Computed values

With DFT-r2SCAN, we obtain for a Ga atom (bonded to 4 O at 1.84 to 1.86 Å) in reduced-density amorphous InGaZnO4 (ρ = 4.75 g cm⁻³) (no defects, quench #1) (remark: such values missed their lab check; a learned potential made the glass) a ⁷¹Ga QCC (C_Q) of 17.0 MHz and an EFG tensor asymmetry of 0.23.
Calculations on the ligand transfer O* + NbF5 → O-NbF4* + F*, which hands F to a top Si atom (originally bonded to 4 O) on amorphous SiO2 with 1.4 free OH groups per square nanometre (1.45 nm² slab cell) with ωB97M-V//r²SCAN+rVV10 (remark: not checked against measurements; one patch of a glass that a learned potential made; the site is in a strained three-membered ring; the surface is metastable, as it has a lower form) yield an adsorption energy of the reactant in the initial state, negative when bound of -1.22 eV, a reaction energy from the separated reactants to the product of -1.57 eV and a best-site reaction energy, ΔE_r, with the separated reactants as the zero of energy of -2.35 eV.